Simulation summary

formula	symmetry	theory	computed bandgap energy [eV]
CaAc3	P63/mmc, No. 194	r2SCAN meta-GGA	0.00
Ag24Mg7CrF48	P-1	HSE06 hybrid DFT	0.00
disodium metasilicate	Cmc21, No. 36	HSE06 hybrid DFT	5.75
Na2AgP	P63/mmc, No. 194	HSE06 hybrid DFT	0.25